C14 TiCr2 (10-10), film 12.5 angstroms in thickness by HSE06 hybrid DFT → density of states within about 0.2 eV of the Fermi level 0.582 states/eV per atom
Co2 Zn1 Zr1 [P4/mmm], neutral missing Co atom (v_Co), 32-atom supercell, elemental reference states by HSE06 hybrid DFT (remark: doubtful: it includes the strain energy of another functional's geometry) → formation energy 1.04 eV